{"compound": "RaBaFeWO6", "space_group": "I-4m2", "method": "r2SCAN", "E_f [eV atom⁻¹]": -2.61}
{"compound": "Ir₄LuB₄", "space_group": "P4₂/n", "method": "r2SCAN", "E_f [eV atom⁻¹]": -0.58}
{"compound": "Ti2TaB6", "space_group": "P6/mmm", "method": "PBE", "average volume per atom [Å³ per atom]": 8.8}
{"compound": "NiLaH₈", "space_group": "P6₃/mmc", "method": "r2SCAN", "E_f [eV atom⁻¹]": -0.05}